Simulation summary

Calculations on RuPd2Pt8 (space group C2/m) with r2SCAN (remark: metallic, and in good metals electrons carry most of the heat) yield a K/μ of 3.09, a longitudinal wave speed cL of 4.26 km/s, a transverse elastic wave velocity vt of 2.03 km/s, an average sound velocity of 2.28 km/s, a Debye characteristic temperature of 274 K and a minimum lattice thermal conductivity κ_min of 0.76 W/(m K).
With r2SCAN, we obtain for Ag1 F6 In1 Tl2 (space group Fm-3m) a DOS effective mass md* of the conduction band of 1.4 m0, a conduction band effective density of states Nc at 300 K of 4.2e+19 cm^-3, an energy separation between the two lowest conduction bands of 1.01 eV, a hole effective mass of 2.6 m0, a density-of-states mass md* for holes of 12 m0 and a hole effective density of states (Nv) at 300 K of 1e+21 cm^-3.
With r2SCAN, we obtain for Cu2Ga2TeSe3 (space group C2) an effective mass mn* for electrons 11° away from the a axis of 0.085 m0, a me*[010] of 0.089 m0 and a conduction-band effective mass at 11° from the normal to the (001) plane of 0.096 m0.
Calculations on In6 La1 Zr1 (space group P4/mmm) with r2SCAN yield an orbital-resolved DOS at EF for La 5d (eV⁻¹ per La atom) of 0.33, an orbital-resolved DOS at EF for La 4f (eV⁻¹ per La atom) of 0.13, an orbital-resolved DOS at EF for Zr 4d (eV⁻¹ per Zr atom) of 0.72, an orbital-resolved DOS at EF for In 5s (eV⁻¹ per In atom) of 0.079 and an orbital-resolved DOS at EF for In 5p (eV⁻¹ per In atom) of 0.19.
With r2SCAN, we obtain for Co2 In7 La3 (space group Cmmm) a net spin moment of 0.00 μB per atom.
Calculations on Bi4 In1 La2 (space group P-4m2) with r²SCAN+rVV10 yield a minimum In–Bi interatomic distance of 2.97 angstrom, a nearest-neighbour spacing d(Bi–Bi) of 3.25 angstrom and a minimum La–Bi interatomic distance of 3.40 angstrom.
With r2SCAN, we obtain for Si1 Sr2 (space group P6_3/mmc) a Re εr at 633 nm wavelength of 9.8 and an absorptive part ε2 of the complex permittivity for 633 nm light of 18.
With r²SCAN+U+rVV10 shifted to the HSE06 gap, we obtain for Cl8 Mn1 Pm2 (space group C2/m) a principal refractive index at 589 nm (axis inclined 28° to c) of 1.85, a refractive index n at 33° from [100] (λ = 589 nm) of 1.91 and a refractive index nb at 589 nm of 1.95.
Calculations on Au3 Ba6 Zn1 (space group P2_1/m) with r2SCAN yield an occupation n_5p per Ba atom of 6.0, a Ba 5p-band center vs. EF (occupied states) of -14.52 eV, an occupation n_5d per Au atom of 9.8, an Au 5d-band center vs. EF (occupied states) of -4.73 eV, an occupation n_3d per Zn atom of 10 and a Zn 3d-band center vs. EF (occupied states) of -7.35 eV.
Calculations on N2 Sc1 Ta1 (space group R3m) with r2SCAN yield a reflectance at 450 nm of 46 %, a reflectance at 550 nm of 58 %, a reflectance at 633 nm of 54 % and a reflectance at 650 nm of 53 %.
Calculations on ScHfZn6 (space group Amm2) with r2SCAN yield an ε″ (interband, 0.5 eV) of 68, an ε″ (interband, 0.75 eV) of 46, an ε″ (interband, 1 eV) of 30, an ε″ (interband, 1.25 eV) of 29, an ε″ (interband, 1.5 eV) of 24 and an ε″ (interband, 2 eV) of 17.
With r2SCAN, we obtain for Co3 Rh3 W2 (space group P-6m2) a shear modulus of 133 GPa, a tensile modulus of 341 GPa, a negative ratio of transverse to axial strain of 0.29, a density of 13.6 g/cc, a bulk modulus of 265 GPa and a Ranganathan–Ostoja-Starzewski anisotropy index of 0.12.